DFT results

Task: estimate the r2SCAN+rVV10 with HSE06 band edges result for rhombohedral Sb₂Te₃ (0001)/rhombohedral NaN₃ (011̄2).
Answer: barrier height for holes going from the film to the substrate 1.40 eV and barrier height for electrons going from the substrate to the film -3.62 eV

Task: estimate the r2SCAN+rVV10 with HSE06 band edges result for orthorhombic Sr₂Ta₂O₇ (010)/tetragonal MnF₂ (100).
Answer: barrier height for holes going from the film to the substrate -1.82 eV and barrier height for electrons going from the substrate to the film -2.28 eV